Calculated properties

Calculations on ScYO3 (Ibca) with HSE yield a calculated band gap of 5.6 eV. When ScYO3 (phase not stated) is measured, the band gap is 5.8 eV (film, co-sputtered on Ge).